Computed values

crystal & space group & system & method & remark & energy relative to the R3 order with 54% unlike pairs [meV/atom] \\
\hline
GaInSc$_2$O$_6$ & R3, No. 146 & R3 ordering, 23% unlike pairs & LDA & doubtful: it includes the strain energy of another functional's geometry & -1.659 \\
AlGa$_2$InO$_6$ & R3, No. 146 & R3 ordering, 77% unlike pairs & PET-OMAD-S (machine-learned potential) & - & 11.17 \\
AlInSc$_2$O$_6$ & R3, No. 146 & R3 ordering, 100% unlike pairs & r2SCAN0 & doubtful: it includes the strain energy of another functional's geometry & 7.305 \\